compound; method; result
ZnO(101̄0)/HgCdO₂(100) stack; r²SCAN+rVV10 with HSE06 band edges; "VBM of ZnO relative to HgCdO₂ -0.339 eV; CBM of ZnO relative to HgCdO₂ 0.332 eV"
BaO(100)/Sr₄As₂O(001) stack; r²SCAN+rVV10 with HSE06 band edges; "VBM of BaO relative to Sr₄As₂O -1.87 eV; CBM of BaO relative to Sr₄As₂O -0.395 eV"
monoclinic Ga₂O₃(100)/hexagonal BN(0001) stack; r²SCAN+rVV10 with HSE06 band edges; "VBM of Ga₂O₃ relative to BN -1.41 eV; CBM of Ga₂O₃ relative to BN -2.76 eV"
F-43m CuI(100) on F-43m CdS(100), fit 2; r²SCAN+rVV10 with HSE06 band edges; "VBM of CuI relative to CdS 1.59 eV; CBM of CuI relative to CdS 2.03 eV"